DFT results

terbium disulfide (TbS2) in P21/c, monoclinic was studied in r2SCAN, where its cell volume per atom equals 20.3 Å^3/atom. Within r2SCAN, CaGaGe in P63/mmc, hexagonal is found to have a ρ of 4.56 g/cm3, an energy relative to competing phases of -38 meV per atom, an E_coh of 3.55 eV/atom and a total DOS at the Fermi energy of 0.24 per eV per atom.